Computed values

| formula | case | method | remark | result |
|---|---|---|---|---|
| freestanding (-101)-oriented monoclinic HfO2 (P21/c) thin film with a thickness of 8 cation layers | HF adsorbed on both faces, 1 per 35 Å² on each | r2SCAN+rVV10 | not checked against measurements; sensitive to the arrangement of H; the k-mesh can miss a band edge | ionization energy averaged over both surfaces 7.69 eV; EA (average of both surfaces) 2.99 eV; calculated energy gap (counting any surface states) 4.70 eV |
| unsupported 2-cation-layer (001) slab cleaved from ferroelectric o-ZrO2 (Pca21) | polarized along c, with OH⁻ and H⁺ bound to the positive and negative surfaces respectively, each at a coverage of 1 per 27 Å² | HSE06 on r2SCAN+rVV10 geometries | this method missed its lab check; it may have no barrier to the lower form; sensitive to the arrangement of H; only metastable; the k-mesh can miss a band edge | E_vac − E_VBM(bulk) at the positive polar surface 7.65 eV; ionization energy from the bulk VBM at the negative polar surface 7.38 eV |
| a free-standing (001) film of 6 cation layers cut from monoclinic (P21/c) Hf0.5Zr0.5O2 | Hf and Zr in alternate planes, at +1.5% biaxial strain, bare | HSE06 on r2SCAN+rVV10 geometries | not checked against measurements; the k-mesh can miss a band edge | E_vac − E_VBM at the surface with the higher E_vac 7.89 eV; IE (lower-E_vac face) 7.82 eV; electron affinity of the surface with the higher vacuum level 2.91 eV; electron affinity (E_vac − E_C), lower-E_vac surface 2.84 eV; calculated energy gap (counting any surface states) 4.98 eV |